DFT results

third transition state in the aqueous cleavage of the Si-N bond of Si(NH2)2F-NH2 (a cluster model of silicon nitride) by acid hydrolysis with H3O⁺, 3 further explicit waters, etchant at 1 mol/L, associative path; at this point: 2 H transfers | ωB97M-V/SMD//B3LYP-D4 | Si-N Wiberg bond order (bond to the leaving group): 0.42 | intrinsic atomic orbital charge on the central Si: 1.82 e | intrinsic atomic orbital charge on the leaving N: -0.77 e